[optB88-vdW//rev-vdW-DF2] Ru(PF3)2 on the mixed aluminum/ruthenium-terminated RuAl (110) surface (remark: the same calculation in rev-vdW-DF2 missed its lab check; a pose with a barely broken bond is lower; some starts fell apart, so it may be short-lived): ΔE_form (ref. Ru(s), HF(g), PH3(g), H2(g)) = -4.94 eV
[transition-state theory on HSE06-D3(BJ)//r2SCAN+rVV10] H-passivated Ge(001)-(2×1), reaction Ga(CH3)3(g) + H* → Ga(CH3)2* + CH4(g) (exchange with a surface group; the two bonds swap partners) at a surface Sn atom next to Ge, slab model with a 2.56 nm² lateral cell (remark: not checked against measurements): log10 of the rate in s⁻¹ per unoccupied site for gas-phase reactant at 1 Torr crossing the barrier at 300 °C = -1.9, log10 of the rate in s⁻¹ per unoccupied site for gas-phase reactant at 1 Torr crossing the barrier at 400 °C = -1.5, log10 of the rate in s⁻¹ per unoccupied site for gas-phase reactant at 1 Torr crossing the barrier at 500 °C = -1.3, log10(k/s⁻¹) from the adsorbed state at 300 °C = 5.2, log10(k/s⁻¹) from the adsorbed state at 400 °C = 6.3, log10(k/s⁻¹) from the adsorbed state at 500 °C = 7.1
[HSE06 ΔSCF on r2SCAN geometries] amorphous InGaO_x (In/Ga = 3/1), O atom (of those within 4 Å) whose 1s level changes most at an O vacancy (charge 0) (remark: not checked against measurements; a learned potential made the glass; some sites may ionize in a larger cell; some sites aren't minima in HSE06; some sites include a lasting rearrangement of the glass): average O 1s chemical shift from the mean oxygen binding energy in the defect-free film (28 sites) = -0.02 eV, shift in O 1s core-electron binding energy (ΔCEBE) from the O average of the film without defects, minimum of 28 sites = -1.61 eV, O 1s BE shift vs. the defect-free film's O mean (highest of 28 sites) = 0.61 eV, 1-sigma scatter of the oxygen 1s core-electron binding energy shift (ΔCEBE) across 28 sites = 0.41 eV, O 1s core-level binding energy shift relative to the O average in the defect-free film, averaged over the 10 sites bonded to 2 In and 1 Ga = -0.05 eV, O 1s core-level binding energy shift relative to the O average in the defect-free film, averaged over the 3 sites bonded to 2 In and 2 Ga = 0.14 eV
[HSE06 (partly with r2SCAN force constants) + T-matrix] sapphire (alumina), Ga-for-Al substitution, q = -2, with off-site relaxation of the gallium atom (remark: not checked against measurements; the defect's scattering is probably a little low; a charged defect's resonance can depend on the cell's size): lowest phonon scattering resonance frequency (sharp or broad) from phase-shift analysis = 3.2 THz
[HSE06 on r2SCAN geometries] amorphous 1:4:1 indium-gallium-zinc oxide, O vacancy (charge +1) (remark: not checked against measurements; a learned potential made the glass; such forms are almost never the stable ones; some sites may ionize in a larger cell): second-moment width √M_2 of the whole EPR spectrum from In, Ga and H hyperfine couplings (mean value for 32 sites) = 166.2 mT, minimum standard deviation of the full EPR spectrum due to In, Ga and H hyperfine coupling among 32 sites = 36.6 mT, SD of the complete ESR hyperfine pattern from In, Ga and H (maximum of 32 sites) = 887.9 mT, 1σ spread over 32 sites in the rms width of the full EPR spectrum due to In, Ga and H hyperfine splittings = 193.4 mT
[rev-vdW-DF2] Al(iPr-amd)I adsorbed on Al/Cu-terminated η2-CuAl(001) (axes b < c < a), iPr-amd: N,N'-diisopropylacetamidinate: closest Al(ads)–Cu(surf) contact = 2.36 Å, shortest adsorbate-surface Al-Al bond length = 2.86 Å, closest C(ads)–Al(surf) contact = 2.11 Å, closest N(ads)–Al(surf) contact = 2.03 Å, d_Al–C of the adsorbed species = 2.51 Å, longest C-C bond length in the adsorbate = 1.53 Å
[r²SCAN] Cr segregant at the Ta-terminated Cu(111)/WC-type TaN(0001) coincidence interface, on the most open Cu position, 1 solute per 0.66 nm², 4:3 surface-cell ratio, 30° in-plane rotation, TaN under -0.6% and -0.6% strain (remark: not checked against measurements; an idealized interface, with no sites tried inside the TaN): dopant or impurity segregation energy, bulk Cu substitutional site as zero (negative if trapped) = -0.13 eV
[HSE06 on r2SCAN geometries] cubic silicon (space group Fd-3m, no. 227), interstitial V at the perfect screw dislocation, Burgers vector 1/2⟨110⟩, line along ⟨110⟩, core structure: glide set, reconstructed with a double period, one defect per 15.4 Å of line (remark: the same calculation in r2SCAN missed its lab check; the clean core has a lower form, which was corrected for): defect–dislocation binding energy for q = +1, positive for attraction = 0.49 eV, defect–dislocation binding energy for q = 0, positive for attraction = 0.81 eV
[HSEsol] hafnon (hafnium silicate), Ti–La complex (Ti_{Hf}–La_{Hf}), most stable geometry for each charge state (remark: not checked against measurements): lowest principal value of the elastic dipole tensor for q = -1, E_F = E_VBM (positive = expansive) = 15.5 eV, elastic dipole P_mid (intermediate eigenvalue, positive for outward expansion of the crystal), charge -1, E_F = VBM = 15.7 eV, highest elastic dipole principal value for the defect with charge -1, Fermi level at the top of the valence band (expansion positive) = 19.5 eV
[DD-PBE0 on HSE06 geometries] cubic magnesium oxide (space group Fm-3m, no. 225), Ti–N complex (Ti_{Mg}–N_{O}), charge 0, spin 1/2, about C4v symmetry, nucleus: Ti with 1 N at 1.89 Å and 5 O at 2.13 to 2.20 Å, part of the defect and with the most spin: spin density integrated over the atom's Voronoi cell = 0.908 electrons
[binary-encounter-Bethe (BEB) theory on G0W0 levels//ωB97X-D3(BJ)] gaseous FNO2, name: nitryl fluoride (remark: not checked against measurements): Maxwell-averaged electron ionisation rate coefficient ⟨σv⟩ at T_e = 2 eV = 1.9e-17 m³/s, Maxwell-averaged electron ionisation rate coefficient ⟨σv⟩ at T_e = 3 eV = 2.8e-16 m³/s, Maxwell-averaged electron ionisation rate coefficient ⟨σv⟩ at T_e = 5 eV = 3e-15 m³/s, Maxwell-averaged electron ionisation rate coefficient ⟨σv⟩ at T_e = 10 eV = 2.3e-14 m³/s
[DD-PBE0] chlorine-on-oxygen substitutional defect in amorphous indium-gallium-zinc oxide (In:Ga:Zn molar ratio of 5:1:3), threefold O site in the pristine host, with Zn at 1.99 Å and In at 2.05 and 2.09 Å (remark: a learned potential made the glass; not checked against measurements; one site in one model; includes a lasting rearrangement of the glass): energy of reaction of ½Cl2 with the oxygen vacancy of charge 0 to give a filled site of charge +1 (Fermi level at the bottom of the conduction band, negative if energetically favourable) = -1.80 eV, energy of reaction of ½Cl2 with the oxygen vacancy of charge +2 to give a filled site of charge +1 (Fermi level at the bottom of the conduction band, negative if energetically favourable) = -2.49 eV
[harmonic transition-state theory on RPBE//rev-vdW-DF2] reaction Mo(CH3C(CH2)(CH3)N)((CH3)3CN)(N(CH3)2)2* → Mo((CH3)3CN)(N(CH3)2)2* + CH3C(CH2)(CH3)N* on Mo/Si-terminated tetragonal MoSi2(110) (remark: the barrier may be too low, as DFT didn't follow the whole path): log10(k_f/s⁻¹) at 200 °C = 12.1, log10(k_f/s⁻¹) at 300 °C = 12.4, log10(k_f/s⁻¹) at 400 °C = 12.5, log₁₀(k_−1/s⁻¹), reverse step, per site with θ = 1 for each reacting adsorbate, T = 300 °C = -3.2
[harmonic transition-state theory on RPBE//rev-vdW-DF2] surface reaction Si2H6* → SiH3SiH2* + H* over Ru(0001) in the presence of 2.5 adsorbed acac groups per nm², 1.59 nm² cell, acac: acetylacetonate (remark: an adsorbate has partly split): log₁₀(k_−1/s⁻¹), reverse step, per site with θ = 1 for each reacting adsorbate, T = 300 °C = 8.2
[PBEsol] a 6-atom Bi cluster on bare β-Mo2N(001), lowest form found, unreacted with the surface (remark: the same calculation in r2SCAN+rVV10 missed its lab check; a larger cell may hold a lower, longer shape): cluster binding energy per atom vs. separated adatoms on the surface (positive = bound) = -0.37 eV, energy required to detach a single atom from the cluster onto the bare surface as an isolated adatom = -0.36 eV, binding energy per atom relative to free atoms (positive = bound) = 4.11 eV, splitting energy into 4-atom + 2-atom adsorbed clusters = 0.74 eV, splitting energy into 3-atom + 3-atom adsorbed clusters = 0.49 eV
[DD-r2SCAN] 4H-silicon carbide, defect pair of a H interstitial defect and a vanadium-for-Si substitution, at a cubic (k) Si lattice site, total spin moment 0 μB in the +2 charge state and 1 μB in the +1 charge state (remark: such barriers missed their lab check, and real ones can be far lower): classical hole trapping barrier from configuration-coordinate potential energy curves, defect charge +1 before capture = 0.03 eV, non-radiative hole-capture barrier by Marcus theory, starting from charge state +1 = 0.04 eV